DFT results

crystal, space group, system, theory, remark, result, experiment
Al2InScN4, #166, -, GGA-PBEsol, -, atomic volume 10 A^3/atom, -
SnZrNbWS8, #2, -, HSE, -, atomic volume 22 A^3/atom, -
TiWMoIr, F-43m, -, GGA-PBEsol, -, K_0 277 GPa, -
InPt4Sr, #216, -, GGA-PBEsol, -, lowest zone-center optical phonon frequency (negative if imaginary) 46.02 cm^-1; λ_e-ph 0.335; average distance an electron travels between collisions at room temperature 7.222 nm, -
Sb2Se2Te, #166, -3% uniaxial deformation along [11-20], vdW-DF3-opt1, -, elastic strain energy 4.975 meV/atom; σ_uniaxial (tensile > 0) -1.886 GPa, -
M'-type yttrium tantalate, -, +4.5% shear deformation between [010] and [100], GGA-PBEsol, without LO-TO splitting, ω_max(Γ) 804 cm^-1, "unstrained YTaO4 (M' (modified monoclinic), P2/c): highest zone-centre phonon = 818 cm⁻¹ (powder, Raman-active modes only, Raman spectroscopy)"
TiSi2C3, #156, under 10 GPa, r²SCAN, -, "lowest zone-center optical phonon frequency (negative if imaginary) 134.3 cm^-1; lattice thermal conductivity at room temperature, averaged over x, y and z 147.6 W/(m·K); κ_L perpendicular to c at room temperature 187.2 W/(m·K); direction-averaged lattice contribution to the thermal conductivity at room temperature with every element isotopically pure 170.8 W/(m·K)", -
Au2Rb5CsBr4, #12, "(001) biaxial strain, ε = -1%", GGA-PBEsol, without LO-TO splitting, ω_max(Γ) 90 cm^-1, -